Calculated properties

| Formula | Space group | Theory | Remark | Energy of mixing from Cs2CaTe2 and Cs2CaS2 in the Ibam structure [meV/atom] |
|---|---|---|---|---|
| orthorhombic CaCs$_{2}$STe | #46 | OFR2 | doubtful: the cell and its end members may not have kept one structure | 9.101 |